Simulation summary

SnHfCa2O6 [P4/mmm, #123] was studied in GGA-PBEsol, where its lowest zone-center optical phonon frequency (negative if imaginary) equals -145.6 cm^-1 and its mean high-frequency relative permittivity equals 4.289.

Within GGA-PBEsol, WN [P63mc] is found to have a lowest zone-center optical phonon frequency (negative if imaginary) of 84.52 cm^-1.